First-principles data

Compound, Space group, System, Theory, Remark, Result
"surface of dried amorphous SiO2, with exposed Si atoms under strain and 1.4 free OH per square nanometre", -, "N atom (bonded to 2 H and N) of intact adsorbed N2H4, 0.69 nm⁻² coverage", r2SCAN on r2SCAN+rVV10 geometries, "one small patch, and a learned potential made the glass; the surface is metastable, as it has a lower form", "Bader charge of N (ground state) -0.76 e; Bader charge of N (with the core hole, counting its charge) -0.84 e; adsorbate's gain of Bader electrons with the core hole (which overstates the charge transfer) 0.14"
"amorphous Si3N4 (NH2: 4.3 nm⁻², NH: 4.3 nm⁻²)", -, "surface N atom (bonded to 2 H and Si, and to Ga of the adsorbate; 0.8 Å below the adsorbate-free surface's top heavy atom) beside intact adsorbed GaEt3, 0.86 nm⁻² coverage", r2SCAN on r2SCAN+rVV10 geometries, "one small patch, and a learned potential made the glass; the surface is metastable, as it has a lower form", "Bader charge of N (ground state) -1.60 e; Bader charge of N (with the core hole, counting its charge) -1.43 e"
clean TiN(100) surface, -, "N atom (bonded to H and 2 C, and to Ti of the surface) of intact adsorbed HNMe2, 0.86 nm⁻² coverage", r2SCAN on r2SCAN+rVV10 geometries, -, Bader charge of N (ground state) -1.19 e
clean Mo(110), -, "N atom (bonded to 2 N, and to Mo of the surface) of intact adsorbed benzotriazole, 0.89 nm⁻² coverage", r2SCAN on r2SCAN+rVV10 geometries, -, "Bader charge of N (ground state) -0.36 e; Bader charge of N (with the core hole, counting its charge) -0.50 e; adsorbate's gain of Bader electrons with the core hole (which overstates the charge transfer) 0.83"
clean AlN(10-10) surface, -, "surface N atom (bonded to 3 Al, and to Mo of the adsorbate; 0.1 Å above the adsorbate-free surface's top heavy atom) beside intact adsorbed MoO2Cl2, 1.08 nm⁻² coverage", r2SCAN on r2SCAN+rVV10 geometries, "partly dissociated, with a bond stretched by over 18%; at best metastable, as a reacted form is lower", "Bader charge of N (ground state) -1.96 e; Bader charge of N (with the core hole, counting its charge) -1.57 e"
HfZrO4, Pc, "Ga on Hf's site next to N on O's site, polar orthorhombic phase, Hf and Zr in alternate (001) planes, charge -2, on the O site with 2 Hf at 2.12 to 2.24 Å and 2 Zr at 2.15 to 2.26 Å, atom: N with 1 Ga at 1.95 Å, 2 Zr at 2.14 to 2.22 Å and 1 Hf at 2.19 Å, part of the defect", r2SCAN meta-GGA, -, Bader charge of N (ground state) -1.62 e
"GaN(10-10), with one F on each top Ga and one H on each top N", -, surface N atom (bonded to 4 Ga; 2.5 Å below the surface's top heavy atom; one of 6 alike), r2SCAN on r2SCAN+rVV10 geometries, -, "Bader charge of N (ground state) -1.61 e; Bader charge of N (with the core hole, counting its charge) -1.34 e"
clean c-TaN(100) with a distorted structure, -, "surface N atom (bonded to Ta, and to 2 Si of the adsorbate; 1.3 Å above the adsorbate-free surface's top heavy atom) beside reacted trisilylamine (split into SiH2 (on N and Ta), 3 × H (on Ta) and H4NSi2 (on N and Ta)), 0.65 nm⁻² coverage", r2SCAN on r2SCAN+rVV10 geometries, "the thin slab distorts; the surface is metastable, as it has a lower form; other products may be lower", "Bader charge of N (ground state) -2.04 e; Bader charge of N (with the core hole, counting its charge) -1.62 e"
baddeleyite-type HfO2, -, "interstitial N complexed with a Si substitutional on Hf, charge +1, atom: N with 2 O at 1.42 to 1.49 Å, 1 Si at 1.80 Å and 2 Hf at 2.79 to 2.93 Å, part of the defect", r2SCAN meta-GGA, -, Bader charge of N (ground state) -0.38 e
"Ru(0001), with a full layer of H in fcc hollows", -, "N atom (in C8H25N4Ti, which has no bond to the surface; bonded to 2 C and Ti; one of 3 alike) of reacted Ti(NMe2)4 (turned into C8H25N4Ti (with H from the slab, with no bond to the surface)), coverage 0.99 per nm²", r2SCAN on r2SCAN+rVV10 geometries, other products may be lower, Bader charge of N (ground state) -1.27 e; range of the initial-state N 1s shifts over the like atoms (highest less lowest) 0.21 eV
Rh, Fm-3m, N in an interstitial site at the coherent twin boundary with (111) twin plane, r2SCAN meta-GGA, -, Bader charge of N (on the lowest site in the fault) -0.92 e; distance from N to its nearest atom (on the lowest site in the fault) 1.996 Å; Bader charge of N (far from the fault) -0.91 e; distance from N to its nearest atom (far from the fault) 2.001 Å; relaxation volume (far from the fault) 8.6 Å³